Within LDA, HfO2 (Pca2₁) (lattice-matched to the polar phase's (001) plane under +1% biaxial strain, in its own preferred orientation by energy) (remark: not checked against measurements) is found to have an energy difference from the polar Pca2_1 film, E − E_film(Pca2_1) of -4.2 meV per formula unit.
P42/nmc-phase HfO2 whose cation sites are 3.12% Ba and whose O sites are 1.56% vacant, the vacancies compensating the dopant (in-plane cell vectors of the polar phase's (111) plane scaled by -3% biaxial strain, own orientation of lowest energy, one special quasi-random Hf31BaO63 cell) was studied in PBEsol (remark: the same calculation in r2SCAN+rVV10 missed its lab check; the tetragonal cell is distorted, and is tetragonal only on average), where its energy difference from the polar Pca2_1 film, E − E_film(Pca2_1) equals 7.3 meV per formula unit.